First-principles data

[r2SCAN] tetragonal Hf2 Mn1 Pd9 [P4/mmm], neutral Mn antisite on the Hf site, supercell of 24 atoms: avg. 1NN radial relaxation around the defect (+ outward, − inward) = -0.004 angstrom, greatest distance moved by any host atom = 0.067 angstrom